First-principles data

Q: What does r2SCAN+rVV10//rev-vdW-DF2 give for the reaction MoO2Cl2* → MoO2Cl* + Cl* on Mo(321) (remark: this method puts whole depositions too far uphill)?
A: The reaction energy (each species adsorbed separately) is -0.67 eV.

Task: estimate the r2SCAN+rVV10 result for a free-standing (101) film of 6 cation layers cut from polar orthorhombic (Pmn21) HfO2 (indexed on a 3.4 × 5.1 × 3.8 Å cell, 1×2 cell, with 1 × (O²⁻ added on the positive face and O²⁻ taken off on the negative face) per 52 Å² cell) (remark: not checked against measurements; it may have no barrier to the lower form; only metastable).
Answer: vacuum level at the polarization's positive face minus that at its negative face 0.55 eV

Q: What does rev-vdW-DF2 give for NiCp2 adsorbed on Ni/Si-terminated NiSi(111) precovered with 2.6 Si per nm² (1.54 nm² cell)?
A: The shortest bond from adsorbate C to surface Si is 1.93 Å, the longest Ni-C bond length within the adsorbate is 2.15 Å and the longest C-C bond length within the adsorbate is 1.56 Å.

Q: What does LDA give for the on-top (AbA AbA) configuration of parallel double-layer MoS$_2$ (strain: -2% biaxial, stacking order: bottom → top, anions: uppercase) (remark: not checked against measurements)?
A: The energy relative to AbA BcB stacking is 63.29 meV per unit cell and the interlayer spacing between the facing atomic planes is 3.665 Å.

Task: estimate the optB88-vdW//rev-vdW-DF2 result for the Ni$_2$Si(102) surface [Pnma] (outer planes as cut: Ni/Ni/Ni2/Ni2 at depths of 0.0/0.5/0.9/1.2 Å, axes: 5.0 × 3.7 × 7.0 Å) (remark: not checked against measurements).
Answer: surface energy (at mid-range chemical potentials) 2.90 J/m²

Q: What does r2SCAN ΔSCF on r2SCAN+rVV10 geometries give for a C atom (in CH3Al; bonded to 3 H and Al) of reacted AlMe2Cl (split into CH3Al (on Co), CH3 (on Co) and Cl (on Co)) on pristine Co(0001) (surface coverage 1.19 nm⁻²) (remark: not checked against measurements; other products may be lower)?
A: The initial-state part of the C 1s shift (relative to C bonded to 3 H and Al in gaseous AlMe2Cl, after adding the adsorbate-free surface's work function) is 0.76 eV.

Q: What does HSE06 give for a substitutional C impurity at the Al site (C$_{Al}$) in sapphire (Al$_2$O$_3$) (charge +3, spin 1, about C1 symmetry, nucleus: O with 4 Al at 1.88 to 2.05 Å, 2.41 Å from the atom with the most spin)?
A: The principal ¹⁷O hyperfine value (smallest in size) is 2.01 MHz, the principal ¹⁷O hyperfine value (middle in size) is 2.20 MHz, the principal ¹⁷O hyperfine value (largest in size) is -49.3 MHz and the core-polarization part of the isotropic ¹⁷O hyperfine coupling is 14.3 MHz.

Task: estimate the HSE06 on r2SCAN geometries result for an O atom (bonded to 1 In, 1 Ga and 1 Zn; 3.17 Å from the defect) at an O vacancy holding one H (charge -1; as H on metal; the missing O was bonded to 3 In; nearest metals In at 1.9 Å, In at 1.9 Å, In at 2.0 Å, Zn at 2.9 Å and Ga at 3.5 Å) in non-crystalline InGaZnO$_4$ formed by cooling at 3 kelvin per picosecond (remark: such values missed their lab check; a learned potential made the glass; metals trap two of the electrons, and in HSE06 such forms are almost never as stable as charge +1; includes a lasting rearrangement of the glass).
Answer: quadrupole coupling C_Q of ¹⁷O 4.24 MHz

Task: estimate the rev-vdW-DF2 result for NH2NH adsorbed on Ru(0001) precovered with 1.3 PhEt per nm² (1.59 nm² cell, PhEt: ethylbenzene).
Answer: shortest bond from adsorbate N to surface Ru 2.11 Å, N-H bond length within the adsorbate 1.03 Å and N-N bond length within the adsorbate 1.45 Å

Task: estimate the r2SCAN+rVV10 result for calcium- and silicon-codoped wurtzite GaN, with 8.33% and 8.33% of cation sites occupied, respectively ((0001) film, equibiaxial strain -2%, one SQS realization, cell contents Ga$_{40}$Ca$_4$Si$_4$N$_{48}$).
Answer: volume per cation site 22.48 Å³, c/a ratio 1.682, mean internal parameter u 0.3715 and mean in-plane stress (positive if tensile) -8.3 GPa

Q: What does RPBE on r2SCAN geometries give for the APB on (111) in Cu$_3$Pt [Pm$\bar{3}$m] (rigid-body shift (1/2)[1$\bar{1}$0]) (remark: the same calculation in r2SCAN missed its lab check)?
A: The fault energy is 48.4 mJ/m².

Q: What does transition-state theory on optB88-vdW//r2SCAN+rVV10 give for the reaction C4H12NSi* + H2O → C4H13NSi + OH* at a full inhibitor layer of bis(dimethylamino)dimethylsilane (bound by SiMe2(NMe2)2 → SiC4H12N* + C2H6N*; 1.3 per nm²) on bare W(110) surface (A = 1.48 nm², P = 10 Pa) (remark: r2SCAN+rVV10 missed its lab check on layers' densities and losses; the products lie above the transition state; with estimated vibrations)?
A: The log10 of the rate constant of the reaction from the adsorbed state in s⁻¹ (250 °C) is 11.6.

Q: What does scalar-relativistic MP2 give for the sulfur–tungsten neutral-atom pair in isolation (ΔE = E$_{pair}$ − ΣE_atom, lowest electronic state identified) (remark: not checked against measurements; lacks spin-orbit coupling, which matters here; less sure, as one determinant describes the pair poorly)?
A: The interaction energy (1.8 Å apart) is -3.208 eV and the interaction energy (2 Å apart) is -4.443 eV.

Q: What does rev-vdW-DF2 give for O at the coherently matched interface of an h-BN bilayer with Cu(111) (1 solute per 0.66 nm², 1:1 surface unit cell match, twist angle 0°, BN strain 0.7% and 0.7%) (remark: the same calculation in r2SCAN missed its lab check; an idealized interface, with no sites tried inside the BN; includes a transfer of charge that parted faces wouldn't have)?
A: The Rice-Wang change in the work of separation per solute atom (negative if embrittling) (solute on the BN fracture surface) is 2.84 eV.

Q: What does rev-vdW-DF2 give for a pseudomorphic Co film on Ni(111) (remark: the same calculation in r2SCAN+rVV10 missed its lab check on wetting)?
A: The energy per atom to add monolayer 1 from the unstrained bulk metal (negative if it wets) is 0.11 eV, the change in surface energy from the first monolayer, against the bulk metal is 0.33 J/m², the binding energy per atom of the first monolayer against free atoms (positive if bound) is 5.06 eV and the energy per atom to bury the first monolayer under the substrate's top layer is -0.15 eV.

Task: estimate the RPBE-D3//r2SCAN+rVV10 result for OH adsorbed on bare anatase TiO2(101) (coverage 0.86 per nm², intact) (remark: not checked against measurements).
Answer: adsorption energy (negative if bound) -0.76 eV

Task: estimate the scalar-relativistic PBE0 result for the fluorine–sulfur neutral-atom pair in isolation (ΔE = E$_{pair}$ − ΣE_atom, lowest electronic state identified) (remark: not checked against measurements).
Answer: interaction energy (0.1 Å apart) 10713.1 eV, interaction energy (0.125 Å apart) 7522.4 eV, interaction energy (0.15 Å apart) 5558.2 eV, interaction energy (0.2 Å apart) 3308.0 eV, interaction energy (0.25 Å apart) 2090.6 eV and interaction energy (0.3 Å apart) 1380.8 eV

Task: estimate the HSE06+rVV10 on r2SCAN+rVV10 geometries result for one W atom on a free-standing 1H-MoTe$_2$ sheet with an isolated Mo vacancy (adsorption configuration, supercell of 62 atoms excluding the adatom).
Answer: highest filled level relative to the vacuum (on the atom's side) -4.95 eV and lowest empty level relative to the vacuum (on the atom's side) -4.14 eV

Q: What does B2GP-PLYP-D3(BJ)//ωB97X-D3(BJ) give for gaseous CFI3 (name: fluorotriiodomethane)?
A: The vertical ionization energy is 9.08 eV.

Task: estimate the r2SCAN-D4//ωB97X-D3(BJ) result for the electron-induced cleavage of a free BH(AsH$_3$) molecule into neutral BH, the AsH$_3$⁺ fragment ion and 2 outgoing electrons (remark: not checked against measurements; a ground state's spin is unsure; a species has a lower, rearranged form; the neutral has a lower form).
Answer: thermochemical threshold energy at 0 K 10.76 eV

Q: What does r2SCAN-D4//ωB97X-D3(BJ) give for the gas-phase dissociative electron attachment e⁻ + PCl2(NHMe) → PCl2 + NHMe⁻ (remark: not checked against measurements)?
A: The thermochemical threshold energy at 0 K is 2.78 eV.

Q: What does r²SCAN give for a single silicon adatom on the silicon-terminated (211) face of CuAl$_2$-structured Ta$_2$Si (bulk-truncated surface) (remark: not checked against measurements; another, rearranged cut of this plane is lower; this ideal face wouldn't be stable in equilibrium)?
A: The effective formation energy (against the bulk, stoichiometric crystal at 300 °C) is -0.52 eV.

Task: estimate the rev-vdW-DF2 result for the band of the Hf-H stretch of HfH bonded to five C, N and O (one mode per cell) at the reacting site after the step O-Hf(C5H5)(NMe2)2* → O-HfH(C5H5)(NMe2)* + MeN=CH2 (earlier: HfCp(NMe2)3 binds at O-H and loses NMe2 as HNMe2) on hydroxylated (101) face of α-cristobalite SiO$_2$ with 4.9 OH nm⁻² present as single silanols (1.6 nm² supercell) (remark: such values missed their lab check in r2SCAN+rVV10; the product may have lower forms).
Answer: harmonic wavenumber 1516 cm-1

Q: What does scalar-relativistic ωB97M-V give for the hydrogen–magnesium neutral-atom pair in isolation (ΔE = E$_{pair}$ − ΣE_atom, lowest electronic state identified) (remark: not checked against measurements)?
A: The interaction energy (0.25 Å apart) is 199.7 eV, the interaction energy (0.3 Å apart) is 135.0 eV, the interaction energy (0.35 Å apart) is 96.05 eV, the interaction energy (0.4 Å apart) is 71.43 eV, the interaction energy (0.45 Å apart) is 55.15 eV and the interaction energy (0.5 Å apart) is 43.84 eV.